First-principles data

At the r2SCAN+U level, Bi2Mn2O7 in C2/m shows a largest atomic moment of 4.09 μB, a magnetisation of 0.00 T, a size of the spin polarisation at Fermi level of 0.00 % and a lead of parallel spins over the best other order of -30 meV per magnetic atom.

According to DFT-PBEsol, PrCo2In in Pmma (remark: 4f moments left out; the magnetic order is undecided) has a largest atomic moment of 1.33 μB, a magnetisation of 0.34 T, a size of the spin polarisation at Fermi level of 65 % and a lead of parallel spins over the best other order of 3 meV per magnetic atom.

At the r2SCAN+rVV10 level, NbFeB in P-62m shows a largest atomic moment of 1.79 μB, a magnetisation of 0.12 T, a size of the spin polarisation at Fermi level of 28 % and a lead of parallel spins over the best other order of -123 meV per magnetic atom.

At the DFT (r2SCAN) level, La6TaO12 in R-3 shows a largest atomic moment of 0.15 μB, a magnetisation of 0.04 T, a size of the spin polarisation at Fermi level of 99 % and a lead of parallel spins over the best other order of 11 meV per magnetic atom.

According to DFT (r2SCAN), PrMn2Si2 in I4/mmm (remark: 4f moments left out) has a largest atomic moment of 3.46 μB, a magnetisation of 0.00 T, a size of the spin polarisation at Fermi level of 0.00 % and a lead of parallel spins over the best other order of -89 meV per magnetic atom.

According to DFT (r2SCAN), MnBe3 in P4/mmm has a largest atomic moment of 1.70 μB, a magnetisation of 0.00 T, a size of the spin polarisation at Fermi level of 0.00 % and a lead of parallel spins over the best other order of -15 meV per magnetic atom.

According to r2SCAN+rVV10, TiNb3S6 in P6322 (remark: the magnetic order is undecided) has a largest atomic moment of 0.76 μB, a magnetisation of 0.07 T, a size of the spin polarisation at Fermi level of 74 % and a lead of parallel spins over the best other order of 2 meV per magnetic atom.

At the r2SCAN+U level, NaGe2VO6 in C2/c shows a largest atomic moment of 1.52 μB, a magnetisation of 0.00 T and a lead of parallel spins over the best other order of -3 meV per magnetic atom.

At the DFT (r2SCAN) level, Mn3Co3Ga2 in R3m shows a largest atomic moment of 3.41 μB, a magnetisation of 0.74 T, a size of the spin polarisation at Fermi level of 56 % and a lead of parallel spins over the best other order of -108 meV per magnetic atom.

According to r2SCAN+U, delafossite silver ferrite in R-3m has a largest atomic moment of 4.01 μB, a magnetisation of 0.00 T and a lead of parallel spins over the best other order of -12 meV per magnetic atom.

At the DFT (r2SCAN) level, MnCoAl2 in P4/mmm shows a largest atomic moment of 2.90 μB, a magnetisation of 0.60 T, a size of the spin polarisation at Fermi level of 10 % and a lead of parallel spins over the best other order of 58 meV per magnetic atom.

At the r2SCAN+U level, ScTiO3 in R-3 shows a largest atomic moment of 0.67 μB, a magnetisation of 0.00 T and a lead of parallel spins over the best other order of -1.3 meV per magnetic atom.

According to r2SCAN+U, ZnV3O8 in Iba2 (remark: the magnetic order is undecided) has a largest atomic moment of 0.70 μB, a magnetisation of 0.08 T and a lead of parallel spins over the best other order of 0.0 meV per magnetic atom.

At the r2SCAN+U level, Cu2NiTeO6 in Ibca shows a largest atomic moment of 1.69 μB, a magnetisation of 0.00 T and a lead of parallel spins over the best other order of -9 meV per magnetic atom.

At the r2SCAN+U+rVV10 level, MnIn2I8 in C2/c shows a largest atomic moment of 4.63 μB, a magnetisation of 0.00 T and a lead of parallel spins over the best other order of -1 meV per magnetic atom.

At the DFT (r2SCAN) level, Zr3MoN4 in Pm-3m shows a largest atomic moment of 1.10 μB, a magnetisation of 0.21 T, a size of the spin polarisation at Fermi level of 13 % and a lead of parallel spins over the best other order of 35 meV per magnetic atom.

At the DFT (r2SCAN) level, Y4Co3Cu in Pmm2 (remark: the magnetic order is undecided) shows a largest atomic moment of 1.52 μB, a magnetisation of 0.00 T and a size of the spin polarisation at Fermi level of 0.00 %.

According to DFT (r2SCAN), HfWO4 in Cmmm (remark: the magnetic order is undecided) has a largest atomic moment of 0.94 μB, a magnetisation of 0.32 T and a lead of parallel spins over the best other order of -2 meV per magnetic atom.

At the DFT (r2SCAN) level, MnZn2Ga in P4/mmm (remark: the magnetic order is undecided) shows a largest atomic moment of 3.42 μB, a magnetisation of 0.65 T, a size of the spin polarisation at Fermi level of 14 % and a lead of parallel spins over the best other order of 3 meV per magnetic atom.

According to DFT (r2SCAN), ScNbSi in P4/nmm (remark: the magnetic order is undecided) has a largest atomic moment of 0.25 μB, a magnetisation of 0.12 T, a size of the spin polarisation at Fermi level of 16 % and a lead of parallel spins over the best other order of 3 meV per magnetic atom.

At the DFT (r2SCAN) level, FeCo4 in I4/m shows a largest atomic moment of 2.99 μB, a magnetisation of 2.20 T, a size of the spin polarisation at Fermi level of 64 % and a lead of parallel spins over the best other order of 318 meV per magnetic atom. When Fe0.2Co0.8 (alloy) is measured, the saturation moment per atom is 1.95 μB.

At the DFT (r2SCAN) level, Ti2NbSi in P42/n (remark: the magnetic order is undecided) shows a largest atomic moment of 0.26 μB, a magnetisation of 0.00 T, a size of the spin polarisation at Fermi level of 0.00 % and a lead of parallel spins over the best other order of -1 meV per magnetic atom.

According to DFT (r2SCAN), Ta2Ni3Ga in P63/mmc has a largest atomic moment of 0.46 μB, a magnetisation of 0.37 T, a size of the spin polarisation at Fermi level of 57 % and a lead of parallel spins over the best other order of 11 meV per magnetic atom.

According to DFT (r2SCAN), Ca5Cu6O12 in P2/c has a largest atomic moment of 0.62 μB, a magnetisation of 0.00 T and a lead of parallel spins over the best other order of -6 meV per magnetic atom.

According to DFT (r2SCAN), Ni7O8 in Fm-3m has a largest atomic moment of 1.57 μB, a magnetisation of 0.00 T and a lead of parallel spins over the best other order of -168 meV per magnetic atom.

At the DFT (r2SCAN) level, GdNi2B2 in C2/c (remark: the magnetic order is undecided) shows a largest atomic moment of 7.01 μB, a magnetisation of 1.38 T, a size of the spin polarisation at Fermi level of 2 % and a lead of parallel spins over the best other order of 2 meV per magnetic atom.

According to DFT (r2SCAN), NiPt8 in I4/mmm has a largest atomic moment of 1.27 μB, a magnetisation of 0.25 T, a size of the spin polarisation at Fermi level of 13 % and a lead of parallel spins over the best other order of 15 meV per magnetic atom.

At the DFT (r2SCAN) level, CoCu8 in I4/mmm shows a largest atomic moment of 1.84 μB, a magnetisation of 0.00 T, a size of the spin polarisation at Fermi level of 0.00 % and a lead of parallel spins over the best other order of -7 meV per magnetic atom.

According to DFT (r2SCAN), FeNiSb4 in P2/m has a largest atomic moment of 1.44 μB, a magnetisation of 0.00 T, a size of the spin polarisation at Fermi level of 0.00 % and a lead of parallel spins over the best other order of -14 meV per magnetic atom.

According to hybrid DFT (HSE06), Bi2FeGaO6 in R3 has a largest atomic moment of 3.96 μB, a magnetisation of 0.00 T and a lead of parallel spins over the best other order of -13 meV per magnetic atom.

According to r2SCAN+U, FeTiO3 (iron(II) titanate) in P-1 has a largest atomic moment of 3.42 μB, a magnetisation of 0.00 T and a lead of parallel spins over the best other order of -3 meV per magnetic atom. Experimentally, FeTiO3 (R-3) has an ordered moment of 4 μB (for Fe, approximate, neutron diffraction).

According to DFT (r2SCAN), Li2FeTi3O8 in R3m has a largest atomic moment of 3.35 μB, a magnetisation of 0.00 T, a size of the spin polarisation at Fermi level of 0.00 % and a lead of parallel spins over the best other order of -8 meV per magnetic atom.